Computed values

With rev-vdW-DF2 on r²SCAN+rVV10 geometries, we obtain for one Bi atom on free-standing graphene with a divacancy whose 4 rim atoms are replaced by N and O in turn (remark: the same calculation in r2SCAN+rVV10 missed its lab check; may not be converged; the highest hop lies on one face, not in the crossing) a transition-state energy relative to the isolated atom, for passage through the sheet of 0.81 eV and an energy of the penetration transition state referenced to the adatom on the pristine sheet of 0.99 eV. Calculations on one lithium atom on an unsupported 1T-phase HfS2 monolayer with one sulfur vacancy on the upper side with RPBE on r²SCAN+rVV10 geometries (remark: the same calculation in r2SCAN+rVV10 missed its lab check) yield a transition-state energy relative to the isolated atom, for passage through the sheet of -0.16 eV and an energy of the penetration transition state referenced to the adatom on the pristine sheet of 2.44 eV.